In experiments on CoSi (P213), the formation enthalpy is -100 kJ/mol (298 K). We ran DFT (LDA) on B20 CoSi in P213 (remark: doubtful: it includes the strain energy of another functional's geometry) and found that its formation energy is -0.6 eV/atom.
We ran PBE0@PBE on monoclinic InAlMgO4 in Cm and found that its theoretical band gap is 4.8 eV.
We ran DFT (PBEsol) on the (11-20) surface of HgZnTe2 in P3m1 (6.8 Å film) and found that its electron affinity is 4.0 eV.
When a nanosheet of Hf4Se3STe4 is calculated with DFT (PBE), the theoretical band gap is 0.0 eV.
When a (111) film of Be2B (about 11 Å thick, with Mn for the outermost Be) is calculated with DFT (r2SCAN), the density of states within about 0.2 eV of the Fermi level is 0.365 states/eV per atom, the spin polarisation near the Fermi level is -35.34 % and the largest spin moment on one atom is 3.324 μB.
When rhombohedral Sn2CGe in R3m is calculated with DFT (PBE), the density of states within about 0.4 eV of the Fermi level is 0.186 states/eV per atom.
When a neutral vacant vanadium site in hexagonal CsVBr3 in P63/mmc (30-site supercell) is calculated with r²SCAN+D3(BJ) (remark: not the ground state), the net spin moment of the cell is 13 μB and the largest spin moment on one atom is 2.416 μB.
We ran DFT (PBE) on A-La2O3(0001) (6.0 Å thick film) (remark: doubtful: it includes the strain energy of another functional's geometry) and found that its surface energy is 0.6 J/m2.
We ran DFT (PBEsol) on monoclinic W2MoSi5Ge in C2 and found that its formation energy is -0.4 eV/atom.
When trigonal InGaNSb in P3m1 is calculated with DFT (PBEsol), the volume is 21 Å³/atom.
We ran DFT (PBE) on a P dopant on a S site (next to 6 Mo) in hexagonal ZrMoCS in P-6m2 (dopant: P, 25%) and found that its density of states within about 0.4 eV of the Fermi level is 0.479 states/eV per atom.
When w-InN(10-10) (15.3 Å thick film) is calculated with DFT (PBEsol), the surface energy is 1.4 J/m2.